{"compound": "SrHf(BO3)2", "space_group": "R-3", "method": "r2SCAN shifted to the HSE06 gap", "real part of the refractive index at 589 nm with the electric field perpendicular to c": 1.78, "RI at 589 nm (along c)": 1.71}
{"compound": "HgIF", "space_group": "P2_1/m", "method": "r2SCAN+rVV10", "Hg 5d PDOS per atom integrated over occupied states": 9.9, "VBM-referenced center of mass of the occupied Hg 5d partial DOS [eV]": -5.79, "I 5p PDOS per atom integrated over occupied states": 5.4, "VBM-referenced center of mass of the occupied I 5p partial DOS [eV]": -1.59, "F 2p PDOS per atom integrated over occupied states": 5.7, "VBM-referenced center of mass of the occupied F 2p partial DOS [eV]": -3.85}
{"compound": "Ga6Cr4Se15", "space_group": "Cm", "method": "DFT-r2SCAN", "average QTAIM charge of Ga [e]": 1.08, "average QTAIM charge of Cr [e]": 1.27, "average QTAIM charge of Se [e]": -0.77}
{"compound": "FeRh6Al", "space_group": "C2/m", "method": "DFT-r2SCAN", "C44 [GPa]": 145, "C55 [GPa]": 103, "C66 [GPa]": 151, "C15 [GPa]": -29.2, "C25 [GPa]": -8.4, "C35 [GPa]": 39.1}
{"compound": "Mo6Fe3NiN2", "space_group": "P2_1", "method": "DFT-r2SCAN", "local magnetic moment on Ni [Bohr magnetons]": 0.29}
{"compound": "BaMgAg", "space_group": "Pnma", "method": "DFT-r2SCAN", "average QTAIM charge of Ba [e]": 1.09, "average QTAIM charge of Mg [e]": 0.88, "average QTAIM charge of Ag [e]": -1.98}
{"compound": "AgHg3F7", "space_group": "C2/m", "method": "DFT-HSE06", "computed E_g^dir [eV]": 1.76, "computed SOC-corrected band gap [eV]": 1.64, "computed minimum direct band gap with spin-orbit coupling [eV]": 1.68}
{"compound": "ScNbC2", "space_group": "R-3m", "method": "DFT-r2SCAN", "B_0 [GPa]": 235}
{"compound": "Y2TaPt9", "space_group": "P4/mmm", "method": "DFT-r2SCAN", "Y 4d PDOS per atom integrated over occupied states": 2.2, "E_F-referenced center of mass of the occupied Y 4d partial DOS [eV]": -3.49, "Ta 5d PDOS per atom integrated over occupied states": 3.7, "E_F-referenced center of mass of the occupied Ta 5d partial DOS [eV]": -4.12, "Pt 5d PDOS per atom integrated over occupied states": 9.0, "E_F-referenced center of mass of the occupied Pt 5d partial DOS [eV]": -3.41}
{"compound": "La5Pt2Ge5", "space_group": "C2/m", "method": "DFT-r2SCAN", "C44 [GPa]": 24.2, "C55 [GPa]": 22.4, "C66 [GPa]": 43.9, "C15 [GPa]": 5.8, "C25 [GPa]": -4.7, "C35 [GPa]": 3.2}
{"compound": "V4O5F7", "space_group": "P1", "method": "r2SCAN+U", "valence-band separation E_v1 − E_v2 within the VBM spin channel [eV]": 0.13}
{"compound": "Pd2Cu3Ag2", "space_group": "C2/m", "method": "DFT-r2SCAN", "partial DOS of Pd 4d states at E_F per eV and Pd atom": 0.23, "partial DOS of Cu 3d states at E_F per eV and Cu atom": 0.10, "partial DOS of Ag 4d states at E_F per eV and Ag atom": 0.048}